Calculated properties

[r²SCAN] Li2IrSi3 (P63/mmc): cell volume per atom = 14.1 Å^3/atom
[r2SCAN with the coupling to phonons] ScZrTc₄ (F-43m), spin-orbit: if heavy: r2SCAN electronic specific heat coefficient γ, including any spin-orbit correction = 41.43 mJ/(mol K²)
[phonons alone in PBEsol, at 300 K] ScTi₃N₄ (Pm-3m): 300 K mean free path of conduction electrons = 5.0 nm
[r2SCAN+U] FeAlF₅ (Cmcm), temperature: 300 (remark: without scattering by spins): lattice thermal conductivity along the most conductive direction at room temperature (BTE, r2SCAN+U) = 4.70 W/(m K), average lattice thermal conductivity of the isotopically pure crystal at room temperature (BTE, r2SCAN+U) = 3.33 W/(m K), BTE-calculated LTC along the a axis at room temperature using r2SCAN+U = 4.70 W/(m K), b-axis lattice thermal conductivity κ_l at room temperature from Boltzmann transport theory at the r²SCAN+U level = 2.92 W/(m K), κ_L along c at room temperature (r2SCAN+U, phonon BTE) = 2.36 W/(m K)
[r²SCAN] ZnGa₂P₂S (Cmc2₁): B_0 = 81 GPa
[HSE06] Ca₃Cu₂Zn₂P₄ (P-3m1): calculated smallest valence-to-conduction band separation at the same k-point = 1.13 eV
[r²SCAN] ScHfCo4 (F-43m), no spin: D_calc = 9.77 g/cm3, atomization energy per atom = 5.04 eV/atom, N(E_F) = 0.968 per eV per atom
[r²SCAN] Tl2Ti2O7 (Pnma): formation energy = -2.12 eV/atom